Calculations on substitutional Mo on one Si site 5.3 Å below the Si-terminated ZrSi₂(021) surface (axes c < a < b, Mo relaxes off the site) with BEEF-vdW on rescaled rev-vdW-DF2 geometries (remark: the same calculation in rev-vdW-DF2 missed its lab check on pure metals) yield a substitution energy (Mo taken from solid Mo, Si returned to solid Si) of 2.65 eV.
Calculations on the reaction Co(py)2* + 2 Cl* → CoCl2(py)2(g) (py = pyridine) at the added Co atom (originally bonded to 4 Cl) on CoCl₂(101̄4) with a single CoCl₂ unit added (surface unit cell of 1.49 nm²) with ωB97M-V//r2SCAN+rVV10 (remark: not checked against measurements) yield a desorption energy of the etch product of 1.81 eV.
With DLPNO-CCSD(T)/CBS//B3LYP-D4 plus ωB97M-V/SMD solvation, we obtain for hydrolytic cleavage of the silicon–oxygen bond of the SiO₂ model compound Si(OH)₃-OSiH₃ by H₃O⁺ in aqueous acid (3 additional explicit H₂O, etchant at 1 mol L⁻¹, associative reaction path) (remark: this method missed its lab check; probably too high, as the hydronium must stay beside the bond) a Gibbs energy of the reactant complex relative to the separated reactants (25 °C) of 29.2 kJ/mol, a Gibbs energy of the first transition state relative to the separated reactants (Si-O forms and H transfer, 25 °C) of 89.0 kJ/mol, a Gibbs energy of the intermediate relative to the separated reactants (adduct, 25 °C) of 86.3 kJ/mol, a Gibbs energy of the second transition state relative to the separated reactants (Si-O breaks and H transfer, 25 °C) of 91.8 kJ/mol and a Gibbs energy of the product complex relative to the separated reactants (25 °C) of 51.7 kJ/mol.
Calculations on the CH₂C(O)CC(CH)O* fragmentation step giving CH₂C(O)CCO* + CH* on an Ir(211) slab with optB88-vdW//rev-vdW-DF2 (remark: not checked against measurements) yield a reaction energy (each species adsorbed separately) of -0.05 eV.
Calculations on aqueous [Ru(HO2)(OH)(H2O)4]²⁺ (octahedral, triplet, ligand bound by 1 O, protonated at O; ligand, in any protonation state: peroxide) with B3LYP-D4/C-PCM with 12 explicit outer waters yield a mean bond length from Ru to the ligand's O of 1.891 Å, a mean bond length from Ru to hydroxide of 1.885 Å, a mean bond length from Ru to water of 2.073 Å, a number of hydrogen bonds donated to the outer waters of 9 and a number of hydrogen bonds accepted from the outer waters of 1.
Calculations on a Ga atom (bonded to 4 O; 3.35 Å from the defect) at an O vacancy (charge +2; the missing O was bonded to 2 In, 1 Ga and 1 Zn; nearest metals In at 2.3 Å, Zn at 2.5 Å, In at 3.0 Å, Ga at 3.3 Å and Ga at 3.4 Å) in amorphous phase of InGaZnO₄ (270 K/ps quench) with HSE06 on r2SCAN geometries (remark: such values missed their lab check; a learned potential made the glass; includes a lasting rearrangement of the glass) yield a quadrupole coupling C_Q of ⁷¹Ga of 27.6 MHz.
Calculations on the gas-phase reaction Nb(OiPr)5 → Nb(OiPr)4 + OiPr with ωB97M(2)//PBE0-D3(BJ) (remark: not checked against measurements) yield a bond dissociation enthalpy at 298 K of 399.7 kJ/mol.
With r2SCAN with half a core hole, we obtain for a hydroxyl's O at interstitial H (charge +1) in amorphous In-Ga-Zn-O (In:Ga:Zn = 4:2:3) (remark: such values missed their lab check; a learned potential made the glass; some sites aren't minima in HSE06; some sites include a lasting rearrangement of the glass) a shift of the centroid of the O K-edge absorption (relative to the same atom without the defect, mean over 16 sites) of 1.42 eV, a shift of the centroid of the O K-edge absorption (relative to the same atom without the defect, lowest of 16 sites) of 1.15 eV, a shift of the centroid of the O K-edge absorption (relative to the same atom without the defect, highest of 16 sites) of 1.90 eV, a scatter (1σ) of the shift of the centroid of the O K-edge absorption (over 16 sites) of 0.20 eV, a shift of the centroid of the O K-edge absorption (relative to the same atom without the defect, mean over the 3 sites where it's bonded to 2 In and 1 Zn) of 1.50 eV and a shift of the centroid of the O K-edge absorption (relative to the same atom without the defect, mean over the 6 sites where it's bonded to 1 In and 2 Zn) of 1.36 eV.
With rev-vdW-DF2//r2SCAN+rVV10, we obtain for bis(cyclopentadienyl)dimethylhafnium adsorbed on a full inhibitor layer of butylphosphonic acid (bound by BuPO3H2 + OH* → PC4H10O3* + H2O; 3.4 per nm²), less one molecule per cell, on amorphous SiO2 with 4.1 OH per nm² (1.45 nm² cell) (remark: not checked against measurements; one patch of a glass that a learned potential made; the slab has a lower form) a molecular adsorption energy (negative if bound) of -0.76 eV.
Calculations on interstitial N in a stack of orthorhombic Hf0.5Zr0.5O2 between W(001) electrodes with 6.0 more O per nm² (7.5×10¹³ cm⁻² in the outer plane of the electrode at interface 1) with r2SCAN (remark: one site in one model; only its sign was checked against measurements) yield a shift of the electron barrier (positive if the effective work function rises) of 0.01 eV.
With DD-RSH-CAM, we obtain for interstitial Ru in h-BN (space group P63/mmc) (remark: a lower state may be missing; less sure for a partly filled d or f shell; a charge may not be stable; this method missed its lab check) a transition level above valence band (0/-1) of 5.88 eV, a transition level below conduction band (0/-1) of 0.85 eV, a transition level above valence band (-1/-2) of 6.06 eV and a transition level below conduction band (-1/-2) of 0.67 eV.
With HSE06+rVV10 on r2SCAN+rVV10 geometries, we obtain for single Mg atom on freestanding pristine monolayer InSe (remark: the same calculation in r2SCAN+rVV10 missed its lab check; may not be converged) an energy relative to the free atom (at the transition state for passing through) of 0.80 eV.
Calculations on Ga–P bond cleavage in Ga(OH)₂(H₂O)-PH₂ (a cluster model of GaP) by HF₂⁻ in aqueous solution (explicit solvation by 3 further H2O, 1 mol dm⁻³ etchant, mechanism in which the metal first coordinates the new ligand) with ωB97M-V/C-PCM//B3LYP-D4 (remark: this method missed its lab check; the metal has fewer neighbors than in many solids, so may react far more easily than its film; the metal may hold too few waters; ωB97M-V's barriers on metals are below measured ones) yield a Gibbs energy barrier at 25 °C (largest rise from the reactants or any minimum reached first, even off the path) of 85.6 kJ/mol and a log10 of the Eyring rate per bond in s⁻¹ (25 °C, 1 mol/L of etchant) of -2.2.
With r2SCAN, we obtain for Al-terminated CsCl-type NiAl(100) with 16.0 O atoms per nm², deposited at random and annealed (ensemble average over 2 supercells, each 131 Å² in surface area) (remark: not checked against measurements) a fraction of reflected electrons that keep their in-plane wavevector of 0.42 and a fraction of electrons reflected into another band of 0.11.
Calculations on dissociation of adsorbed AlClF₂ into AlF₂* and Cl* on Al-terminated RuAl(100) with optB88-vdW//rev-vdW-DF2 (remark: this method puts whole depositions too far uphill) yield a reaction energy (each species adsorbed separately) of 0.54 eV.
Calculations on the (C_Si–S_Si) defect complex in diamond cubic Si (space group Fd3̄m) (charge +1, spin 1/2, about C3v symmetry, nucleus: Si with 4 Si at 2.35 to 2.37 Å, 3.37 Å from the atom with the most spin, mean of 3 alike) with HSE06 (remark: sensitive to the k-mesh; rough, as it's sensitive to the k-mesh; the isotropic part lacks core polarization) yield a principal ²⁹Si hyperfine value (smallest in size) of -27.3 MHz, a principal ²⁹Si hyperfine value (middle in size) of -28.1 MHz and a principal ²⁹Si hyperfine value (largest in size) of -46.6 MHz.
Calculations on the gas-phase dissociation ZnCl2(py) → ZnCl(py) + Cl (py: pyridine) with r2SCAN-D4//ωB97X-D3(BJ) (remark: not checked against measurements) yield a bond dissociation energy at 0 K of 4.71 eV.
With HSE06-D3//r2SCAN+rVV10, we obtain for pyridine adsorbed on hydroxylated monoclinic ZrO2(-111), with 4.5 bridging OH per nm² (intact molecule, surface coverage 0.75 nm^-2) (remark: not checked against measurements) an adsorption energy (negative if bound) of -1.27 eV.
With RPBE, we obtain for the Ag_Ni defect in Ni1 Si1 (space group Pnma) (remark: not checked against measurements) a formation energy relative to that of Ag's most stable site (extreme Ni-rich limit, where a native defect costs no energy) of 1.84 eV, a formation energy relative to that of Ag's most stable site (extreme Si-rich limit, where a native defect costs no energy) of 0.00 eV and a formation energy relative to that of Ag's most stable site (chemical potentials midway between their two extremes) of 0.00 eV.
With transition-state theory on rev-vdW-DF2//r2SCAN+rVV10, we obtain for the reaction MoO2Cl* → MoO2* + Cl* (further dissociation; following MoO2Cl2 → MoO2Cl* + Cl*; the grafted Mo is bonded to three Pt of the surface) on bare Pt(111) surface (surface cell area 1.07 nm²) (remark: not checked against measurements; its electronic state is in doubt) a log10 of the rate constant of crossing the barrier in s⁻¹ (100 °C) of 3.8, a log10 of the rate constant of crossing the barrier in s⁻¹ (200 °C) of 5.7, a log10 of the rate constant of crossing the barrier in s⁻¹ (300 °C) of 6.9 and a log10 of the rate constant of crossing the barrier in s⁻¹ (400 °C) of 7.8.
Calculations on the aqueous cleavage of the Si-O bond of SiF3-OSiH3 (a cluster model of SiO2) by OH⁻ (3 further explicit waters, etchant at 1 mol/L, associative path) with DLPNO-CCSD(T)/CBS//B3LYP-D4 plus ωB97M-V/SMD solvation (remark: this method missed its lab check) yield a Gibbs energy of the fourth transition state relative to the separated reactants (Si-O breaks, 25 °C) of -17.1 kJ/mol and a Gibbs energy of the product complex relative to the separated reactants (25 °C) of -61.3 kJ/mol.
Calculations on gaseous OEt (name: ethoxyl radical) with ωB97M-V//ωB97X-D3(BJ) (remark: a structure keeps a stray imaginary mode) yield an adiabatic electron affinity of 1.55 eV.
Calculations on the band of the symmetric N-H stretch of weakly hydrogen-bonded NH2 bonded to Si (4 modes per cell) at the reacting site before the step N-MoF5* + N2H4 → N-MoF4(NHNH2)* + HF (earlier: MoF6 binds at N-H and loses F as HF; one surface proton had also moved) on β-Si₃N₄(0001) with surface densities of 6.0 nm⁻² for NH₂ and 6.0 nm⁻² for NH (1.5 nm² supercell) with PBEsol yield a mean length of the stretching bonds of 1.023 Å.
Calculations on the gas-phase dissociative electron attachment e⁻ + ZnClI → ZnCl⁻ + I with PBE0-D3(BJ)//ωB97X-D3(BJ) (remark: not checked against measurements) yield a thermochemical threshold energy at 0 K of 1.18 eV.
Calculations on an isolated pair of neutral I and Bi atoms (lowest electronic state found) with scalar-relativistic r2SCAN yield a highest occupied orbital energy (0.4 Å apart) of -5.23 eV, a highest occupied orbital energy (0.45 Å apart) of -5.05 eV, a highest occupied orbital energy (0.5 Å apart) of -4.93 eV, a highest occupied orbital energy (0.6 Å apart) of -4.92 eV, a highest occupied orbital energy (0.7 Å apart) of -2.49 eV and a highest occupied orbital energy (0.8 Å apart) of -3.35 eV.
Calculations on a shorted parallel-plate capacitor made of (0001)-oriented WZ AlN and (001)-oriented, cobalt-terminated CoAl electrodes (8 cation planes thick, CsCl-type CoAl strained to fit the film, abrupt single-domain model, at the interface that the polarization points away from) with r2SCAN+rVV10 (remark: not checked against measurements) yield an areal density of contacts from the film's N to the electrode's Co of 15.4 per nm², a shortest length of contacts from the film's N to the electrode's Co of 1.88 Å, a mean length of contacts from the film's N to the electrode's Co of 1.97 Å, an areal density of contacts from the film's Al to the electrode's Co of 20.6 per nm², a shortest length of contacts from the film's Al to the electrode's Co of 2.43 Å and a mean length of contacts from the film's Al to the electrode's Co of 2.78 Å.
Calculations on a Si dangling bond (backed by three C) near the interface of SiO2 on the polar faces of 4H-SiC (0.8 Å into the 4H-SiC from interface 1, the Si face, (0001), of 4H-SiC against SiO2, total charge 0, reaction: Si-H → bare Si + H in a nearby bond) with RPBE (remark: one path at one site in one model; the bonds that change differ from those named; the reactants have a lower arrangement; the same calculation in HSE06 missed its lab check) yield an energy of the initial state relative to the neutral passivated site alone of 0.04 eV.
With HSE06 (relaxed in HSE06), we obtain for N occupying the oxygen site in amorphous 1:3:2 In-Ga-Zn oxide (O site with Ga–O = 1.89 Å and Zn–O = 1.99, 1.99, 2.00 Å before defect formation, EF = E_CBM, chemical potentials from ½N₂ and ½O₂) (remark: a learned potential made the glass; not checked against measurements, and a related check on crystals missed; one site in one model) a formation energy (charge +1) of 5.74 eV, a formation energy (charge 0) of 5.07 eV and a formation energy (charge -1) of 3.83 eV.
Calculations on a slab model of the tetragonal Hf₀.₅Zr₀.₅O₂ (110) surface (P42/nmc, free-standing, 6 cation layers) (indexed on a 3.6 × 3.6 × 5.2 Å cell, Hf and Zr in alternate planes, 2×1 cell, bare, held to its symmetry) with r2SCAN+rVV10 (remark: not checked against measurements; keeps its phase only while its symmetry is held) yield a mean cation Bader charge in cation layer 1 (counted from the surface, mean of both faces) of 2.60 e, a mean cation Bader charge in cation layer 2 (counted from the surface, mean of both faces) of 2.67 e and a mean cation Bader charge in cation layer 3 (counted from the surface, mean of both faces) of 2.67 e.
Calculations on S at the Σ17 (530)[001] symmetric tilt grain boundary in bcc Mo (1.15 solute atoms per nm²) with RPBE (remark: the same calculation in r2SCAN missed its lab check) yield a segregation energy from its most stable site in bulk Mo (negative if bound) (most stable site) of -2.22 eV.
With r2SCAN-D4//ωB97X-D3(BJ), we obtain for the gas-phase dissociative electron attachment e⁻ + Pd(allyl)2 → Pd(allyl)⁻ (rearranged) + allyl (remark: not checked against measurements) a thermochemical threshold energy at 0 K of 2.01 eV.
Calculations on the Ru_Y defect in YAG (Y₃Al₅O₁₂) with r2SCAN yield a distance from the Ru atom to its nearest neighbour, O (charge -2) of 2.10 Å, a displacement of the Ru atom from the lattice site (charge -2) of 0.94 Å, a distance from the Ru atom to its nearest neighbour, O (charge -3) of 2.14 Å and a displacement of the Ru atom from the lattice site (charge -3) of 1.03 Å.